Calculated properties

r²SCAN predicts that TcYbSi2O7 in C2, #5 has a formation energy from the elements of -2.7 eV per atom.